{"formula": "Al6PtNi3Ru2", "sg": "No. 123", "case": "point defect Ge_Al (site 1 of 3), x_Ge = 8.33%", "xc": "r²SCAN-L", "N(E) within ~0.4 eV of EF [states/eV per atom]": 0.438}